r²SCAN+rVV10 predicts that I4_1md NbAs(101)/F-43m ZnTe(110) has a minimum interfacial distance of 2.48 Å and a dipole-induced potential shift at the interface of 0.49 eV.
r²SCAN+rVV10 gives I4/mcm Zr2Si(001) on Pn-3m Ag2O(100) a minimum interfacial distance of 2.05 Å.
r²SCAN+rVV10 gives R-3c NdAlO3(01-12)/Pna2_1 CdP2(100) a minimum interfacial distance of 2.11 Å.
r²SCAN+rVV10 gives Cmcm ScGe2(010)/C2/c VS4(11-1) a minimum interfacial distance of 2.37 Å and a dipole-induced potential shift at the interface of -1.62 eV.
r²SCAN+rVV10 gives I4/mmm ZrH2(101)/I4mm Pb2ZrTiO6(110) [perovskite (100)] a minimum interfacial distance of 2.02 Å and a dipole-induced potential shift at the interface of 0.95 eV.
r²SCAN+rVV10 predicts that P6_3/mmc Zn(0001)/F-43m SiGe(110) has a minimum interfacial distance of 2.41 Å and a dipole-induced potential shift at the interface of -0.75 eV.
r²SCAN+rVV10 predicts that P6_3/mmc Er(10-11)/C2/c ZnSiO3(110) has a minimum interfacial distance of 2.18 Å and a dipole-induced potential shift at the interface of -1.02 eV.
r²SCAN+rVV10 gives I4_1/amd In2S3(001)/P4_32_12 SiO2(001) a minimum interfacial distance of 2.03 Å and a dipole-induced potential shift at the interface of -1.34 eV.